DFT results

TiSiO4 [P-3m1] was studied in DFT (PBEsol), where its theoretical direct band gap equals 3.332 eV.
YB6 [Pm-3m] was studied in DFT (r2SCAN), where its lowest optical-branch frequency at the BZ center (negative for an imaginary mode) equals 116.1 cm^-1.
Ge4SSe2Te [Pm] was studied in DFT (LDA), where its theoretical energy gap equals 0.64 eV.
Within DFT (PBE), KYS2 [R-3m] (+3% biaxial strain in the (0001) plane) is found to have a theoretical direct band gap of 3.010 eV.
GeSiO4 [Imm2] (at 5 GPa) was studied in DFT (r2SCAN), where its maximum distance from Ge to its first-shell neighbors equals 1.739 Å and its ΔV/V0 equals -12.76 %.
Within GFN1-xTB (tight binding), W2SSe3 [C2/m] (biaxially strained by +1% in the (100) plane) is found to have a strain energy per atom of 2.363 meV per atom and a mean biaxial stress (tension positive) of 2.030 GPa.
Within DFT (PBE), rock-salt rubidium bromide is found to have a theoretical direct band gap of 4.188 eV. Experimentally, it has a band gap of 7.4 eV (rocksalt).
Within MACE-MPA-0 (machine-learned potential), MgZnO2 [Fd-3m] is found to have a formation energy of -2.13 eV per atom.